Computed values

BEEF-vdW gives Co1 W5 (space group Cmmm) a magnetic moment per atom of 0.28 μ_B/atom. DFT (r2SCAN) gives Co1 Hf1 Mn1 Pt1 (space group Pmmm) (-0.5% biaxial strain in the (001) plane) a magnetic moment per atom of 1.00 μ_B/atom. rev-vdW-DF2 predicts that Hf1 S10 Sn3 V1 (space group P3m1) has a magnetic moment per atom of 0.07 μ_B/atom. DFT (PBEsol) gives Co1 Fe6 Mn2 Ni3 (space group P4mm) (remark: doubtful) a magnetic moment per atom of 1.04 μ_B/atom. MS-B86bl predicts that Co1 Mg2 N4 P1 (space group I-42m) has a magnetic moment per atom of 0.00 μ_B/atom. hybrid DFT (HSE06) gives KCrF2Cl2 (space group P4/mmm) (on the lattice of KTiF2Cl2) a magnetic moment per atom of 0.50 μ_B/atom. optB88-vdW gives Co1 Fe2 Se4 (space group C2/m) a magnetic moment per atom of 0.30 μ_B/atom. SOGGA gives ScFeSb (space group P63mc) (spins alternating (0001) planes) a magnetic moment per atom of 0.00 μ_B/atom. GAM gives Ag2 Au5 V1 (space group I4/mmm) a magnetic moment per atom of 0.37 μ_B/atom. MGGAC predicts that Co3 Ru1 (space group P4/mmm) (on the lattice of FeCo3) has a magnetic moment per atom of 1.84 μ_B/atom. DFT (PBEsol) gives F6 Ir1 K2 (space group P-3m1) a magnetic moment per atom of 0.11 μ_B/atom. DFT (r2SCAN) gives Mn1 Sn6 (space group Cmcm) a magnetic moment per atom of 0.52 μ_B/atom. HLE16 predicts that AgVI4 (space group C2) has a magnetic moment per atom of 0.00 μ_B/atom. DFT (PBEsol) gives Co7 Ni1 (space group P-6m2) (on the lattice of Co7Pd) a magnetic moment per atom of 1.48 μ_B/atom. WC predicts that Cr3 Sn1 (space group Pm-3n) (on the lattice of Mo3Sn) has a magnetic moment per atom of 0.00 μ_B/atom. DFT (LDA) predicts that Cl1 Cr1 S1 (space group Pmmn) has a magnetic moment per atom of 1.00 μ_B/atom.